{"formula": "tungsten carbide (WC)", "sg": "P-6m2, #187", "case": "WC-type structure, in compression along [2-1-10], other stresses relaxed", "xc": "DFT (r2SCAN)", "true stress in compression at 12% strain [GPa]": 120.4, "true stress in compression at 14% strain [GPa]": 149.9, "true stress in compression at 16% strain [GPa]": 181.5, "true stress in compression at 18% strain [GPa]": 207.6, "true stress in compression at 20% strain [GPa]": 219.2}
{"formula": "cadmium telluride (CdTe)", "sg": "F-43m, #216", "case": "in compression along [100], other stresses relaxed", "xc": "RPBE", "remark": "past the first instability in r2SCAN", "true stress in compression at 30% strain [GPa]": 3.47}